{"formula": "Zr2Pt3NiSi4", "sg": "#115", "case": "V_Ni×, 40-atom host supercell, chemical potentials taken from the elemental phases", "xc": "DFT (PBEsol)", "energy of formation [eV]": 1.7}
{"formula": "CrMo3C2N2", "sg": "P3m1", "case": "neutral Mo vacancy (next to 6 C), 32-atom cell, from the pure elements", "xc": "r2SCAN meta-GGA", "energy of formation [eV]": 4.1}
{"formula": "Au3Ag", "sg": "#25", "case": "Au_Ag×, in the silver-rich limit, using a cell of 32 atoms", "xc": "WC", "remark": "doubtful: it includes the strain energy of another functional's geometry", "energy of formation [eV]": 0.1}
{"formula": "In3AlN4", "sg": "#7", "case": "V_N× (site 3 of 4), 32-atom host supercell, chemical potentials taken from the elemental phases", "xc": "DFT (PBEsol)", "energy of formation [eV]": 2.3}
{"formula": "Zr2O", "sg": "#164", "case": "O_i×, in the oxygen-rich limit, using a cell of 27 atoms", "xc": "r2SCAN meta-GGA", "energy of formation [eV]": -5.8}
{"formula": "Y3CuAl3Ge2", "sg": "#157", "case": "V_Y×, 27-atom host supercell, chemical potentials taken from the elemental phases", "xc": "vdW-DF3-opt2", "remark": "doubtful: it includes the strain energy of another functional's geometry", "energy of formation [eV]": 3.1}
{"formula": "Al6PAs5", "sg": "#115", "case": "V_As× (site 1 of 3), 48-atom host supercell, chemical potentials taken from the elemental phases", "xc": "revTPSS", "remark": "doubtful: it includes the strain energy of another functional's geometry", "energy of formation [eV]": 4.1}
{"formula": "LaScC", "sg": "Pmmn", "case": "neutral N interstitial, 36-atom cell, from the pure elements", "xc": "N12", "remark": "doubtful: it includes the strain energy of another functional's geometry", "energy of formation [eV]": -2.0}
{"formula": "In8Te4Se3S", "sg": "P3m1", "case": "neutral Te-on-Se antisite (site 2 of 3), 48-atom cell, from the pure elements", "xc": "PBEsol+D3(BJ)", "remark": "doubtful: it includes the strain energy of another functional's geometry", "energy of formation [eV]": 0.2}
{"formula": "Ge7Si5", "sg": "Pm", "case": "neutral Si vacancy (site 4 of 5), 24-atom cell, Ge-rich", "xc": "PET-MAD-S 1.6 (machine-learned potential)", "energy of formation [eV]": 2.8}
{"formula": "V5B2P", "sg": "I4/mcm", "case": "neutral P vacancy, 32-atom cell, from the pure elements", "xc": "HSE06 hybrid DFT", "remark": "doubtful: it includes the strain energy of another functional's geometry", "energy of formation [eV]": 6.7}
{"formula": "Ni2InSn", "sg": "Pmm2", "case": "neutral In vacancy (next to 2 In, 6 Ni and 1 Sn), 24-atom cell, from the pure elements", "xc": "SevenNet-0 (machine-learned potential)", "energy of formation [eV]": 1.4}
{"formula": "HgZn2SSe2", "sg": "I-4m2", "case": "neutral Hg-on-Se antisite, 30-atom cell, from the pure elements", "xc": "DFT (PBEsol)", "energy of formation [eV]": 2.3}
{"formula": "LaBrI2", "sg": "P21/m", "case": "neutral I vacancy (site 2 of 2), 32-atom cell, from the pure elements", "xc": "SevenNet-0+D3(BJ) (machine-learned potential)", "energy of formation [eV]": 2.4}
{"formula": "Sc12GaAl3", "sg": "#123", "case": "V_Sc× (site 5 of 5), 32-atom host supercell, chemical potentials taken from the elemental phases", "xc": "DFT-LDA", "remark": "doubtful: it includes the strain energy of another functional's geometry", "energy of formation [eV]": 2.0}
{"formula": "AgCu6In", "sg": "#187", "case": "O_i×, 24-atom host supercell, chemical potentials taken from the elemental phases", "xc": "HSE06 hybrid DFT", "remark": "doubtful: it includes the strain energy of another functional's geometry", "energy of formation [eV]": 0.1}
{"formula": "Mg2Nb2O7", "sg": "P-1", "case": "neutral Nb interstitial, 44-atom cell, from the pure elements", "xc": "MACE-MPA-0 (machine-learned potential)", "energy of formation [eV]": 2.0}
{"formula": "Sn2GeSi5", "sg": "#35", "case": "V_Ge×, 32-atom host supercell, chemical potentials taken from the elemental phases", "xc": "DFT (PBEsol)", "remark": "doubtful", "energy of formation [eV]": 2.1}
{"formula": "Ga4PAsSb2", "sg": "Pmm2", "case": "neutral Sb vacancy, 32-atom cell, from the pure elements", "xc": "DFT-LDA", "remark": "doubtful: it includes the strain energy of another functional's geometry", "energy of formation [eV]": 2.4}
{"formula": "Ga7AlTe4Se4", "sg": "P3m1", "case": "neutral Ga vacancy (site 6 of 7), 48-atom cell, from the pure elements", "xc": "r²SCAN+D3(BJ)", "remark": "doubtful: a label or description may not fit the structure that was computed", "energy of formation [eV]": 1.9}
{"formula": "Sr2MgS3", "sg": "#164", "case": "V_Mg×, 24-atom host supercell, chemical potentials taken from the elemental phases", "xc": "r2SCAN meta-GGA", "energy of formation [eV]": 6.3}
{"formula": "PtSnS", "sg": "Pca21", "case": "neutral Sn-on-Pt antisite, 24-atom cell, from the pure elements", "xc": "HSE06 hybrid DFT", "remark": "doubtful: it includes the strain energy of another functional's geometry", "energy of formation [eV]": 2.9}
{"formula": "TiRhPdGa", "sg": "#119", "case": "Ti_Ga×, 32-atom host supercell, chemical potentials taken from the elemental phases", "xc": "PET-MAD-S 1.6 (machine-learned potential)", "energy of formation [eV]": 0.9}
{"formula": "Nb2AsP", "sg": "#1", "case": "V_Nb× (site 1 of 4), 24-atom host supercell, chemical potentials taken from the elemental phases", "xc": "r2SCAN meta-GGA", "energy of formation [eV]": 4.2}
{"formula": "MgAu6Ag", "sg": "#187", "case": "V_Au× (site 2 of 2), 24-atom host supercell, chemical potentials taken from the elemental phases", "xc": "r²SCAN+SOC", "remark": "doubtful: it includes the strain energy of another functional's geometry", "energy of formation [eV]": 0.6}
{"formula": "MgCd2HgTe4", "sg": "P3m1", "case": "neutral Mg vacancy, 32-atom cell, from the pure elements", "xc": "r2SCAN meta-GGA", "energy of formation [eV]": 3.9}
{"formula": "SrBiAsO5", "sg": "#2", "case": "V_As×, 32-atom host supercell, chemical potentials taken from the elemental phases", "xc": "PET-OMat-S+D3(BJ) (machine-learned potential)", "energy of formation [eV]": 7.5}
{"formula": "Zr2FePt9", "sg": "#123", "case": "V_Pt× (site 3 of 4), 24-atom host supercell, chemical potentials taken from the elemental phases", "xc": "DFT (PBEsol)", "remark": "not the ground state", "energy of formation [eV]": 2.3}
{"formula": "La6Rh2CoAu", "sg": "#146", "case": "V_Rh× (next to 1 Au and 6 La), 30-atom host supercell, chemical potentials taken from the elemental phases", "xc": "r2SCAN meta-GGA", "energy of formation [eV]": 1.7}
{"formula": "Y6CuBi2", "sg": "#157", "case": "Bi_i×, 27-atom host supercell, chemical potentials taken from the elemental phases", "xc": "HSE06 hybrid DFT", "remark": "doubtful: it includes the strain energy of another functional's geometry", "energy of formation [eV]": -0.2}
{"formula": "Zr2TiIn", "sg": "#123", "case": "V_Ti×, 32-atom host supercell, chemical potentials taken from the elemental phases", "xc": "SevenNet-0 (machine-learned potential)", "energy of formation [eV]": 1.1}
{"formula": "SrPd6Sb4", "sg": "#187", "case": "Pd_Sb× (9-fold site), 33-atom host supercell, chemical potentials taken from the elemental phases", "xc": "SevenNet-l3i5 (machine-learned potential)", "energy of formation [eV]": 1.4}